Simulation summary

- reaction of H3PO4(aq) with the low-k SiOCH model cluster Si(CH3)2F-OSiH3 that cleaves the Si–O bond, extra explicit waters: 3, etchant: 1 M, mechanism: associative: PBE0-D3(BJ)/SMD//B3LYP-D4 (remark: this method missed its lab check) free energy of the pre-reaction complex with respect to the isolated reactants at 25 °C 25.0 kJ mol⁻¹, ΔG_IM relative to the sum of the isolated reactants (adduct intermediate, T = 25 °C) 78.3 kJ mol⁻¹, G_rel of the second TS (Si–O bond rupture with 3 H transfers, 25 °C, isolated reactants = 0) 82.4 kJ mol⁻¹, relative free energy of the product complex (PC) at 25 °C, with the sum of the isolated reactants set to zero 17.3 kJ mol⁻¹